- Zn16PbGe15Sb31I (P1): HSEsol formation energy -0.03 eV per atom
- MnFe<sub>4</sub>NSe<sub>4</sub> (P2/c): r²SCAN formation energy -0.36 eV per atom
- Ga<sub>6</sub>SnO<sub>10</sub>F<sub>2</sub> (C2/m): rev-vdW-DF2 formation energy -2.02 eV per atom
- DyIn3O6 (I212121): r²SCAN formation energy -2.34 eV per atom
- Na2LiSb (F-43m): r2SCAN+rVV10 formation energy -0.59 eV per atom
- FeCoPd (P4mm): r²SCAN formation energy -0.13 eV per atom
- K<sub>5</sub>NaIn<sub>2</sub>NHS<sub>5</sub> (P1): r²SCAN formation energy -1.04 eV per atom
- LiZn<sub>6</sub>Al<sub>17</sub>Te<sub>32</sub> (P1): HSE formation energy -0.61 eV per atom
- Be<sub>3</sub>Ga<sub>4</sub>Si<sub>3</sub>B<sub>2</sub>N<sub>12</sub> (Pc): HSE formation energy -0.96 eV per atom
- Au<sub>4</sub>Ti<sub>3</sub>O<sub>8</sub> (R-3m): r²SCAN formation energy -1.92 eV per atom
- HfZrOs2Ir2Al2 (P-4m2): r²SCAN formation energy -0.86 eV per atom
- MgGa<sub>2</sub>SnN<sub>4</sub> (Pmn2<sub>1</sub>): r²SCAN formation energy -0.55 eV per atom
- ThAg<sub>2</sub>In (Fm-3m): r²SCAN formation energy -0.25 eV per atom
- RuSbS (P1), treated as non-magnetic: r2SCAN+rVV10 formation energy -0.21 eV per atom
- Li<sub>4</sub>Ta<sub>7</sub>PoO<sub>22</sub> (R3): r2SCANh formation energy -2.75 eV per atom
- Cu2BeTiTe4 (P-42m): HSEsol formation energy -0.51 eV per atom